Computed values

SevenNet-l3i5 (machine-learned potential) gives Ta5Au (#65) a VRH shear modulus G of 24.75 GPa, a polycrystalline Young's modulus (Hill) of 71.24 GPa, a highest zone-center phonon frequency of the computed cell of 141.7 cm⁻¹, a Poisson's ratio from the Hill-averaged bulk and shear moduli of 0.439, a vL (polycrystal) of 3.688 km/s and a polycrystalline transverse sound velocity of 1.217 km/s.
hybrid DFT (HSE06) predicts that ordered In0.875Ga0.125P0.125As0.875 (#1) has a computed largest energy gap near the Fermi level of 0.542 eV and a computed energy gap between occupied and unoccupied states of 0.542 eV.